Formula  Functional  Remark  Valence offset (film less substrate) [eV]  Conduction offset (film less substrate) [eV]
orthorhombic TaVO₅(101)/hexagonal WSe₂(0001) heterojunction  r²SCAN+rVV10 with HSE06 band edges  -  -3.46  -1.38
orthorhombic Rb₂PtS₂(011)/orthorhombic AlInN₂(010) [wurtzite (10-10)] heterojunction  r²SCAN+rVV10 with HSE06 band edges  -  0.736  0.631
I4/mmm SrO2(001) on I-4 Cu2ZnSnS4(001)  r²SCAN+rVV10 with HSE06 band edges  -  -1.21  2.17
antifluorite Na₂O(110)/orthorhombic MoO₃(100) heterojunction  r²SCAN+rVV10 with HSE06 band edges  -  2.09  2.48
cubic Sc₂O₃(100)/tetragonal HfO₂(001) heterojunction, coincidence cell 2  r²SCAN+rVV10 with HSE06 band edges  -  0.710  0.0911
rhombohedral RbTmO₂(0001)/hexagonal MoTe₂(0001) heterojunction  r²SCAN+rVV10 with HSE06 band edges  4f levels left out  0.0705  3.98
tetragonal PrSF(001)/cubic SrTiO₃(110) heterojunction, coincidence cell 3  r²SCAN+rVV10 with HSE06 band edges  4f levels left out  0.946  -0.313
tetragonal Ba₂PbO₄(001)/TiO₂(100) [P4₂/mnm] heterojunction, coincidence cell 2  r²SCAN+rVV10 with HSE06 band edges  -  2.20  1.24
orthorhombic AlGaN₂(110) [wurtzite (10-10)]/CaFe2O4-type SrIn₂O₄(001) heterojunction, coincidence cell 3  r²SCAN+rVV10 with HSE06 band edges  -  1.01  1.91
SiO₂(101) [P4₁2₁2]/rhombohedral MgTiO₃(011̄2) heterojunction, coincidence cell 3  r²SCAN+rVV10 with HSE06 band edges  -  -0.367  1.92
F-43m NbFeSb(100) on Fd-3m Si(100)  r²SCAN+rVV10 with HSE06 band edges  -  -0.162  -0.0215
I4/mmm Sr2TiO4(001) on P4/nmm LaSF(001), fit 3  r²SCAN+rVV10 with HSE06 band edges  -  -0.155  1.03